Computed values

Formula, Space group, Case, Theory, Remark, Result
Ba₂ZnBiAs, P2₁/m, at 300 K, r2SCAN+rVV10, -, lattice thermal conductivity 1.3 W/(m·K); κ_lat without phonon-isotope scattering 1.3 W/(m·K); lattice thermal conductivity at a crystallite size of 100 nm 0.95 W/(m·K); lattice thermal diffusivity α_L 1.1 mm²/s; isochoric heat capacity per unit volume 1.14 MJ/(m³ K); heat-capacity-weighted mean anharmonic linewidth relative to frequency (%) 2.0
CaIn₂F₈, C2/m, -, DFT (r2SCAN), -, α_e 4.32; electron polaron binding energy 204 meV; polaron mass for electrons 1.7 m_0; average LO phonon energy 44 meV
MoAl₃, C2/m, -, HSE06 + SOC, -, thermoelectric power of the undoped crystal at 300 K -108 μV K⁻¹; thermoelectric power of the undoped crystal at 600 K -97 μV K⁻¹; thermoelectric power of the undoped crystal at 900 K -108 μV K⁻¹
ZnO, R3m, holes in the valence band, r2SCAN + SOC, "The undoped crystal's own electrons and holes change the coefficient by 10 μV/K or more up to 10¹⁸ per cm³ at 900 K, and the second set's often at heavier doping and lower temperature too. Those values hang on the gap, and on giving electrons and holes the same relaxation time. r2SCAN usually makes a gap too narrow. HSE06 gives these bands a gap of 2.47 eV", "Seebeck coefficient (1e+18 cm⁻³ doping, 300 K) 634 μV K⁻¹; Seebeck coefficient (1e+19 cm⁻³ doping, 300 K) 438 μV K⁻¹; Seebeck coefficient (1e+20 cm⁻³ doping, 300 K) 252 μV K⁻¹; Seebeck coefficient (1e+21 cm⁻³ doping, 300 K) 102 μV K⁻¹"
AgRu₂(P₂O₇)₂, P1̄, -, PBEsol+U, -, frequency of the most intense IR-active phonon 886 cm^-1; I_IR of the strongest band 4206 km/mol; ΣI_IR 23070 km/mol; highest polar longitudinal optical phonon frequency 1197 cm^-1
BiInSe₃, R3m, -, r2SCAN+rVV10, -, Δa/a_0 in percent at a ΔV/V_0 of 1% 0.15; percent change in lattice parameter c per 1% change in volume 0.70
KIO₃, R3c, -, DFT (r2SCAN), -, longitudinal e_max 1.36 C/m2; maximum longitudinal piezoelectric coefficient d_33* 73.5 pC/N; largest piezoelectric shear constant d 66.3 pC/N; hydrostatic d coefficient magnitude 47.4 pC/N; maximum longitudinal piezoelectric voltage coefficient g_33* 436 mV m/N; maximum piezoelectric coupling k² for the thickness mode 47.0 %
Sr2Ir, Fm-3m, -, PBEsol + SOC, -, superconducting gap Δ 0.019 meV; London penetration depth λ_L 68 nm; ξ 2700 nm; electronic heat capacity coefficient renormalised by electron-phonon coupling 11 mJ/(K² mol of formula units); N(E_F) for both spins 1.08 per eV per atom; Drude plasma energy 3.4 eV
YRhGe, Pnma, -, DFT (r2SCAN), -, Drude plasma frequency in the a direction 2.5 eV; ω_p (E ∥ b) 3.5 eV; Drude plasma energy ħω_p in the c direction 3.0 eV
LaHfTaO6, P-31c, holes, HSE06 + SOC, -, "Seebeck coefficient (1e+18 cm⁻³ doping, 600 K) 775 μV K⁻¹; Seebeck coefficient (1e+19 cm⁻³ doping, 600 K) 577 μV K⁻¹; Seebeck coefficient (1e+20 cm⁻³ doping, 600 K) 379 μV K⁻¹; Seebeck coefficient (1e+21 cm⁻³ doping, 600 K) 185 μV K⁻¹"
KNdW2O8, C2/m, -, DFT (r2SCAN), -, mean K on-site force constant 48 N/m; mean Nd on-site force constant 187 N/m; mean W on-site force constant 806 N/m; mean O on-site force constant 254 N/m
Ti2Pt2GaSb, I-42d, -, r2SCAN + SOC, "The undoped crystal's own electrons and holes change the coefficient by 10 μV/K or more up to 10¹⁸ per cm³ at 600 K and up to 10¹⁹ at 900 K, and the second set's often at heavier doping and lower temperature too. Those values hang on the gap, and on giving electrons and holes the same relaxation time. HSE06 gives these bands a gap of 1.34 eV", thermoelectric power of the undoped crystal at 600 K -179 μV K⁻¹; thermoelectric power of the undoped crystal at 900 K -81 μV K⁻¹
Cs₃(B₁₂H₁₂)Cl, R3̄m, -, DFT (r2SCAN), -, one-dimensional r.m.s. amplitude of vibration of cesium atoms at 0 K 0.052 Å; one-dimensional r.m.s. amplitude of vibration of boron atoms at 0 K 0.065 Å; one-dimensional r.m.s. amplitude of vibration of hydrogen atoms at 0 K 0.137 Å; one-dimensional r.m.s. amplitude of vibration of chlorine atoms at 0 K 0.074 Å
PdAlCrO₆, P4₂nm, at 600 K, DFT (r2SCAN), -, frequency at 50% cumulative lattice thermal conductivity 99 cm^-1; frequency at 90% cumulative lattice thermal conductivity 239 cm^-1
RhSbO₄, P2₁/c, at 300 K, DFT (r2SCAN), -, frequency at 50% cumulative lattice thermal conductivity 111 cm^-1; frequency at 90% cumulative lattice thermal conductivity 226 cm^-1
Sr₂MgCrN₄, Pmmn, -, r2SCAN + SOC, "The undoped crystal's own electrons and holes change the coefficient by 10 μV/K or more up to 10¹⁸ per cm³ at 900 K, and the second set's often at heavier doping and lower temperature too. Those values hang on the gap, and on giving electrons and holes the same relaxation time. r2SCAN usually makes a gap too narrow. HSE06 gives these bands a gap of 1.97 eV", 600 K conductivity-to-relaxation-time ratio (undoped) 7.8e-05 ×10¹⁸ per Ω m s; 900 K conductivity-to-relaxation-time ratio (undoped) 0.0068 ×10¹⁸ per Ω m s